Calculations on N on As's site next to a vacancy of Ga in zinc-blende GaAs (F-43m) (charge -1, spin 1, about Cs symmetry, nucleus: As with 4 Ga at 2.45 to 2.47 Å, 4.06 Å from the atom with the most spin, mean of 2 alike) with HSE06 hybrid DFT (remark: the isotropic part lacks core polarization; in a test radical the isotropic part was over 25% off the all-electron value) yield a ⁷⁵As hyperfine principal component A_1 (ordered by increasing magnitude) of 0.46 MHz, an intermediate-magnitude principal value of the ⁷⁵As hyperfine tensor of 0.78 MHz and a ⁷⁵As principal hyperfine coupling constant of largest magnitude of 23.6 MHz.